Q: What does r2SCAN meta-GGA give for Ga5NiRh6 (Immm)?
A: The formation energy is -0.6 eV/atom.

Task: estimate the optB86b-vdW result for Se3Sn (P2_1/m).
Answer: formation energy -0.2 eV/atom